Simulation summary

Task: estimate the DFT-HSE06 result for Au₃GdO₆ (I4₁/a) (remark: the magnetic order is undecided).
Answer: largest local moment 6.89 μ_B, saturation magnetization 0.59 T and energetic preference for ferromagnetism over the lowest-lying alternative ordering 0.0 meV per magnetic atom

Task: estimate the DFT-r2SCAN result for GaZn₂Ag₂YTe₂O₁₂(1 0 0) (I4₁/acd) (remark: may be polar).
Answer: E_surf 1.06 J/m2

Q: What does DFT-r2SCAN give for Ir₂MnSe₄ (Fd3̄m)?
A: The largest local moment is 4.21 μ_B, the saturation magnetization is 0.00 T and the energetic preference for ferromagnetism over the lowest-lying alternative ordering is -51 meV per magnetic atom.

Task: estimate the r2SCAN with the coupling to phonons result for MoTc6C (P3m1).
Answer: electronic heat capacity coefficient calculated with r2SCAN, after any correction for spin-orbit interaction 30.91 mJ/(mol K²)